DFT results

crystal  space group  case  theory  remark  result
AuSb₂S₂  P2₁/m, monoclinic  sheet, 1-layer  r²SCAN+rVV10  -  average distance from each atom to its closest neighbor 2.451 Å; thickness between the outermost atoms 8.238 Å; lattice constant a 3.830 Å; unit cell dimension b 6.905 Å
(101)-oriented CaNi₄Si₂ surface  I4/mcm, tetragonal  film thickness 12.7 Å  MGGAC  -  N(E) within ~0.2 eV of E_F 0.540 states/eV per atom
Ba₃Nb₄O₁₂  Im-3m, cubic  Sr-for-Ba substitution, substitution level 1/6  r²SCAN  -  lattice constant a 8.086 Å; average of the 12 shortest interatomic distances from the doping site 2.812 Å; per-atom volume change ΔV/V_0 -0.639 %
La₄InGa₃  R-3m, rhombohedral  -  r²SCAN  -  calculated band-gap energy 0.00 eV
ZrS₃  P2₁/m, monoclinic  La-for-Zr substitution, substitution level 1/8  BEEF-vdW  -  total magnetic moment per cell 0.999 μ_B; max. atomic spin moment m_s 0.070 μ_B
KCaCl3  Cmcm  neutral Cl vacancy (site 1 of 2), 30-atom cell, from the pure elements  HSE06  doubtful: it includes the strain energy of another functional's geometry  E_form 4.64 eV
BeCN2  I-4m2  -  MGGAC  -  CBM effective mass 0.74 m_0
(10-11)-oriented Ag₂Cu₂In surface  R-3m, rhombohedral  film thickness 5.0 Å  PBEsol  -  N(E) within ~0.2 eV of E_F 0.327 states/eV per atom
(010)-oriented CdSnO₃ surface  P2₁/m, monoclinic  film thickness 11.4 Å  HSE06  -  average distance from each atom to its closest neighbor 2.014 Å; film thickness t from the outermost nuclear positions 10.44 Å; shortest interatomic contact 1.921 Å
(100)-oriented Na₂ZnSiSe₄ surface  I-4, tetragonal  film thickness 10.0 Å  LDA  doubtful: it includes the strain energy of another functional's geometry  surface energy 0.41 J m-2
Hf2S3Te  -  Sb substituting for Te in a sheet, 1 in 6  GAM  doubtful  vacuum work function 5.09 eV
AsSe₂  C2/m, monoclinic  sheet, 2L  HSE06+D3  -  calculated band-gap energy 1.35 eV
NpPd₂Si₂  I4/mmm, tetragonal  -  rVV10  not the ground state; doubtful: it includes the strain energy of another functional's geometry  enthalpy of formation -0.58 eV per atom
Ir₂ZnGa  Cmmm, orthorhombic  -  PBEsol  -  B_0 244 GPa
Cs₂Al₂P₂S  C2/m, monoclinic  neutral P-on-S antisite defect, periodic cell with 35 atoms  PBEsol  -  total magnetic moment per cell 1 μ_B; max. atomic spin moment m_s 0.389 μ_B
(100)-oriented MgLaRhGe₂ surface  I-4m2, tetragonal  film thickness 6.2 Å  HSEsol  -  N(E) within ~0.2 eV of E_F 0.445 states/eV per atom
KAuI₄  P2₁/c, monoclinic  -  HSE06  -  enthalpy of formation -0.71 eV per atom
BaCaAs2  P-6m2  Ge substituting for As, 1 in 16  optB88-vdW  -  total magnetic moment per cell 0.919 μ_B; max. atomic spin moment m_s 0.184 μ_B
Sc₄GeSe₃  I4/mmm, tetragonal  -  r²SCAN  -  N(E) within ~0.4 eV of E_F 0.411 states/eV per atom
Ba₆AgN  R-3, rhombohedral  -  HISS  -  N(E) within ~0.4 eV of E_F 0.868 states/eV per atom
Al₂B₄N₅As  R3, rhombohedral  -  HSE03  -  calculated width of the largest electronic gap close to E_F 4.125 eV; calculated HOMO-LUMO gap 4.125 eV
ZrTi2TaGe2  P4mm  -  r²SCAN  -  volume 17.1 A^3/atom
(110)-oriented Pt₃Ni surface  Pmmm, orthorhombic  film thickness 8.8 Å  HSE06  -  calculated band-gap energy 0.00 eV
(100)-oriented AgGaO₂ surface  Pna2₁, orthorhombic  film thickness 8.2 Å  SevenNet-0 (machine-learned potential)  -  surface energy 0.70 J m-2
TaNbN  P-3m1, trigonal  neutral H in an interstitial position, periodic cell with 24 atoms  r²SCAN+D3(BJ)  -  N(E) within ~0.4 eV of E_F 0.415 states/eV per atom
Pb₄SnS₄Te  R3m, rhombohedral  -  r²SCAN  -  volume 27.7 A^3/atom
SnHgSe₂  R3m, rhombohedral  -  rVV10  -  stiffness matrix element C13 11.50 GPa; stiffness matrix element C33 38.33 GPa; stiffness matrix element C44 5.99 GPa; Hill-averaged Poisson ratio 0.324
V₅InB₂  Immm, orthorhombic  -  r²SCAN+D3(BJ)  -  N(E) within ~0.4 eV of E_F 0.547 states/eV per atom
Ba₆SSe₅  C2/m, monoclinic  P-for-Se substitution (site 2 of 3), substitution level 1/15  r²SCAN+D3(BJ)-ATM  -  total magnetic moment per cell 1 μ_B; max. atomic spin moment m_s 0.713 μ_B
BeLa₃AlS₇  P6₃, hexagonal  P-for-S substitution (site 1 of 3), substitution level 1/28  r²SCAN  -  ΔE_sub 3.50 eV
(010)-oriented La₂NiSn₄ surface  Amm2, orthorhombic  film thickness 9.0 Å  MACE-MPA-0 (machine-learned potential)  -  surface energy 0.88 J m-2
MgZnCdS₂Se  Cc, monoclinic  -  r²SCAN  -  mean Mg–neighbor distance (4 nearest neighbors) 2.474 Å; mean Zn–neighbor distance (4 nearest neighbors) 2.372 Å